Simulation summary

methylated amorphous SiO2 (a model of SiOCH), with 2.8 Si-CH3 and 1.4 OH per nm², reaction O-H* + HBpin → O-B(pin)* + H2 (HBpin = pinacolborane), 1.45 nm² cell, gas at 10 Pa
functional: transition-state theory on optB88-vdW//r²SCAN+rVV10
remark: not checked against measurements; one patch of a glass that a learned potential made; the slab may have a lower form
−kB d ln k_des/d(1/T) of the gaseous product at 250 °C: 0.04 eV
log10 k_des (k_des in s⁻¹) for the gaseous product at 250 °C: 11.5

β-phase Si3N4(0001) covered by 6.0 OH and 6.0 NH per nm², reaction Ru(tmm)(CO)3 → Ru(tmm)(CO)2* + CO (Ru(tmm)(CO)3 = tricarbonyl(trimethylenemethane)ruthenium), 1.50 nm² cell, gas at 10 Pa
functional: transition-state theory on HSE06-D3(BJ)//r²SCAN+rVV10
remark: not checked against measurements; the slab has a lower form; with estimated vibrations
−kB d ln k_des/d(1/T) of the gaseous product at 250 °C: 0.20 eV
log10 k_des (k_des in s⁻¹) for the gaseous product at 250 °C: 11.6